YPaO$_4$ [I4$_1$/amd]
functional: r2SCAN meta-GGA
ΔE$_f$: -4.03 eV atom⁻¹

Ba$_5$Ni$_4$NO$_{13}$ [Pm]
functional: PBE+U
ΔE$_f$: -1.92 eV atom⁻¹